Computed values

Formula & Symmetry & System & Theory & Result \\
\hline
RbFeCl3 & No. 44 & - & DFT (PBE) & density 3.09 g/cm^3; energy above the convex hull of competing phases 3 meV/atom; cohesive energy (E_coh) 3.29 eV per atom \\
Li2TeO4 & No. 91 & - & hybrid DFT (HSE06) & calculated minimum direct energy gap 4.43 eV; calculated Eg (with SOC) 4.43 eV \\
Ca2Lu3As3 & No. 193 & - & the learned potential PET-MAD, at its own relaxed structure and not DFT's & MLIP-relaxed volume 23.27 Å³ per atom; MLFF-predicted E_form after MLFF relaxation -1.159 eV per atom; formation energy with respect to competing phases, with relaxations and energies from the same ML interatomic potential 134 meV/atom \\
ScMn2 Laves phase & - & ISPIN = 1 & DFT (r2SCAN) & G-modulus 23 GPa; E-modulus 67 GPa \\